Simulation summary

SevenNet-0+D3(BJ) (machine-learned potential) gives La4N2O3 (space group C2/m) a Hill shear modulus of 28.81 GPa, a VRH Young's modulus of 77.29 GPa, a Poisson's ratio (Hill) of 0.341, an isotropic aggregate V_P of 4.420 km s⁻¹, a transverse sound velocity v_t of the polycrystalline aggregate of 2.170 km s⁻¹ and a Debye temperature from elastic constants of 271.7 K.
PET-OMat-S (machine-learned potential) gives Co2NbGe2 (space group I4/mmm) a Hill shear modulus of 61.42 GPa, a VRH Young's modulus of 164.6 GPa, a Poisson's ratio (Hill) of 0.340, an isotropic aggregate V_P of 5.496 km s⁻¹, a transverse sound velocity v_t of the polycrystalline aggregate of 2.704 km s⁻¹ and a Debye temperature from elastic constants of 374.4 K.
MACE-MPA-0 (machine-learned potential) gives Ti5C4O (space group Immm) a Hill shear modulus of 178.2 GPa, a VRH Young's modulus of 435.6 GPa, a Poisson's ratio (Hill) of 0.222, an isotropic aggregate V_P of 10.03 km s⁻¹, a transverse sound velocity v_t of the polycrystalline aggregate of 5.991 km s⁻¹ and a Debye temperature from elastic constants of 911.8 K.
PBEsol gives MgPb3S2Se2 (space group R3m) a Hill shear modulus of 29.75 GPa, a VRH Young's modulus of 76.50 GPa, a c11 of 92.36 GPa, a c12 of 38.56 GPa and a c13 of 45.86 GPa.
PET-OMAD-S (machine-learned potential) gives YRh4Ge2 (yttrium rhodium germanide) (space group P42/mnm) a Hill shear modulus of 58.08 GPa, a VRH Young's modulus of 157.1 GPa, a c11 of 219.3 GPa, a c12 of 163.9 GPa, a c13 of 140.1 GPa and a c33 of 270.8 GPa.
PET-OMat-S (machine-learned potential) predicts that RuPd2NiGe2 (ruthenium palladium nickel germanide) (space group P42/nmc) has a Hill shear modulus of 37.41 GPa, a VRH Young's modulus of 104.0 GPa, a c11 of 177.6 GPa, a c12 of 128.4 GPa, a c13 of 142.1 GPa and a c33 of 271.0 GPa.
SevenNet-0 (machine-learned potential) gives the Mn-Pt-Ni compound Mn2Pt3Ni5 (space group P4/mmm) a Hill shear modulus of 72.67 GPa, a VRH Young's modulus of 196.3 GPa, a c11 of 378.5 GPa, a c12 of 142.0 GPa, a c13 of 184.9 GPa and a c33 of 232.6 GPa.
PET-MAD-S 1.6+D3(BJ) (machine-learned potential) predicts that Hg2InSe (mercury indium selenide) (space group C2/m) has a Hill shear modulus of 6.81 GPa, a VRH Young's modulus of 18.48 GPa, a Poisson's ratio (Hill) of 0.357, an isotropic aggregate V_P of 1.855 km s⁻¹, a transverse sound velocity v_t of the polycrystalline aggregate of 0.874 km s⁻¹ and a Debye temperature from elastic constants of 96.76 K.
PET-MAD-S 1.6 (machine-learned potential) predicts that Nb2IrPd (space group P4/mmm) has a Hill shear modulus of 84.02 GPa, a VRH Young's modulus of 222.4 GPa, a c11 of 348.6 GPa, a c12 of 109.5 GPa, a c13 of 156.9 GPa and a c33 of 347.9 GPa.
SevenNet-0 (machine-learned potential) gives the Y-Zn-Ga compound YZn2Ga2 (space group P4/nmm) a Hill shear modulus of 11.55 GPa, a VRH Young's modulus of 32.93 GPa, a c11 of 81.48 GPa, a c12 of 64.73 GPa, a c13 of 67.94 GPa and a c33 of 112.8 GPa.
MACE-MPA-0 (machine-learned potential) gives Ta5Te4 (space group I4/m) a Hill shear modulus of 25.43 GPa, a VRH Young's modulus of 55.19 GPa, a c11 of 51.83 GPa, a c12 of 40.41 GPa, a c13 of -4.77 GPa and a c33 of 46.62 GPa.
MACE-MPA-0 (machine-learned potential) predicts that Nb4Mo (space group I4/m) has a Hill shear modulus of 20.95 GPa, a VRH Young's modulus of 60.62 GPa, a c11 of 270.1 GPa, a c12 of 188.3 GPa, a c13 of 123.0 GPa and a c33 of 306.0 GPa.